Computed values

N at the coincidence interface of Cu(111) with O-terminated α-quartz SiO2(0001), one solute atom per 0.66 nm², matched at 4:1 surface cells, rotated by 0°, SiO2 strained by 2.8% and 2.8% / RPBE (remark: not checked against measurements; an idealized interface, with no sites tried inside the SiO2) / segregation energy at the most stable site, relative to an interstitial site in bulk Cu (negative = favorable segregation) -0.33 eV
C segregant at the N-terminated Cu(111)/TiN(111) coincidence interface, A = 0.66 nm² per solute, coincidence lattice of 4:3 surface meshes, azimuthal rotation 30°, TiN strained by -2.4% and -2.4% / DFT (PBEsol) (remark: not checked against measurements; an idealized interface, with no sites tried inside the TiN) / segregation energy at the most stable site, relative to an interstitial site in bulk Cu (negative = favorable segregation) -0.15 eV
O at the metal/ceramic-type coincidence boundary joining Cu(111) to the Si-terminated (111) face of 3C-SiC, A = 0.72 nm² per solute, coincidence lattice of 13:9 surface meshes, azimuthal rotation 13.9°, SiC strained by -1.4% and -1.4% / r2SCAN meta-GGA (remark: not checked against measurements; an idealized interface, with no sites tried inside the SiC) / segregation energy at the most stable site, relative to an interstitial site in bulk Cu (negative = favorable segregation) -2.67 eV
O at the coincidence interface of Cu(111) with two sheets of graphene, one solute per 0.66 nm² of interface, 12:13 surface-cell match, rotation angle 16.1°, graphene under -1.5% and -1.5% in-plane strain / r2SCAN+rVV10 (remark: not checked against measurements; an idealized interface, with no sites tried inside the graphene) / segregation energy at the most stable site, relative to an interstitial site in bulk Cu (negative = favorable segregation) -1.73 eV
N at the Σ9 (114)[1-10] symmetric tilt grain boundary in fcc Cu, one solute atom per 1.08 nm² / RPBE (remark: the same calculation in r2SCAN missed its lab check) / segregation energy at the most stable site, relative to an interstitial site in bulk Cu (negative = favorable segregation) -0.42 eV
O segregant at the Ta-terminated Cu(111)/WC-type TaN(0001) coincidence interface, substituting for Cu 0.2 Å from the interface plane, towards the TaN, one solute atom per 0.66 nm², matched at 4:3 surface cells, rotated by 30°, TaN strained by -0.6% and -0.6% / r2SCAN meta-GGA (remark: not checked against measurements; an idealized interface, with no sites tried inside the TaN; the solute relaxes over 1 Å off that site) / energy change on moving the solute from an interstitial site in bulk Cu to the segregation site -1.63 eV
C at the coincidence interface of Cu(111) with Ti(0001), one solute atom per 0.66 nm², matched at 4:3 surface cells, rotated by 30°, Ti strained by -0.6% and -0.6% / r2SCAN meta-GGA (remark: not checked against measurements; an idealized interface, with no sites tried inside the Ti; a lower, rearranged form isn't counted) / segregation energy at the most stable site, relative to an interstitial site in bulk Cu (negative = favorable segregation) -2.27 eV
N at the coincidence interface of Cu(111) with bcc Ta(110), one solute atom per 0.78 nm², matched at 14:10 surface cells, rotated by 10.2°, Ta strained by 3.1% and -2.7% / RPBE (remark: not checked against measurements; an idealized interface, with no sites tried inside the Ta) / segregation energy at the most stable site, relative to an interstitial site in bulk Cu (negative = favorable segregation) -4.37 eV
oxygen segregated at the Cu(111)∥N-terminated wz-AlN(000-1) coincidence interface, A = 0.72 nm² per solute, coincidence lattice of 13:9 surface meshes, azimuthal rotation 13.9°, AlN strained by -2.2% and -2.2% / DFT (PBEsol) (remark: not checked against measurements; an idealized interface, with no sites tried inside the AlN; a lower, rearranged form isn't counted) / segregation energy at the most stable site, relative to an interstitial site in bulk Cu (negative = favorable segregation) -1.06 eV
H at the Cu(111)/β-Si3N4(0001) coincidence interface, substituting for Cu 0.2 Å from the interface plane, towards the Si3N4, one solute atom per 0.50 nm², matched at 9:1 surface cells, rotated by 0°, Si3N4 strained by -0.3% and -0.3% / r2SCAN meta-GGA (remark: not checked against measurements; an idealized interface, with no sites tried inside the Si3N4; the solute relaxes over 1 Å off that site) / energy change on moving the solute from an interstitial site in bulk Cu to the segregation site -0.33 eV